First-principles data

Formula & Space group & Method & Result \\
\hline
Ta₂NbP₃ & R32 & DFT (r2SCAN) & density of states N(E) averaged over approximately EF ± 0.2 eV 0.145 states/eV per atom \\
Ga2TeS & Cm & rev-vdW-DF2 & cell volume per atom 26.2 A^3/atom \\